First-principles data

formula  system  method  remark  result
Σ25 [001](430) symmetrical tilt grain boundary in face-centered cubic silver  -  RPBE  not checked against measurements; may depend on the cell's size  interfacial work of separation 1.05 J m⁻²
the (43-74) twin boundary in WC-type TaN  -  DFT-PBEsol  not checked against measurements; a lower structure may exist  interfacial work of separation 3.95 J m⁻²
(123) twin boundary in C54 TiSi2  a, b, c in order of increasing length  RPBE  not checked against measurements; a lower structure may exist  interfacial work of separation 2.19 J m⁻²
junction of two bcc W(110) electrodes separated by N at 3.5 atoms per nm²  written bottom/top, parallel close-packed rows  DFT-PBEsol  the same calculation in r2SCAN missed its lab check; an idealized interface  interface-stack work of separation, weakest plane 5.90 J m⁻²